Calculated properties

## Al(C2H5)2Cp adsorbed on Al-terminated θ-CuAl2(001)
r2SCAN+rVV10//rev-vdW-DF2 results
remark: the same calculation in rev-vdW-DF2 missed its lab check on binding energies
harmonic free energy of adsorption at 10 Pa (200 °C): 0.20 eV
harmonic free energy of adsorption at 10 Pa (300 °C): 0.53 eV
harmonic free energy of adsorption at 10 Pa (400 °C): 0.86 eV

## CFCOH adsorbed on Ru(0001)
RPBE//rev-vdW-DF2 results
remark: the same calculation in rev-vdW-DF2 missed its lab check on binding energies
harmonic free energy of adsorption at 10 Pa (200 °C): -2.16 eV
harmonic free energy of adsorption at 10 Pa (300 °C): -1.87 eV
harmonic free energy of adsorption at 10 Pa (400 °C): -1.59 eV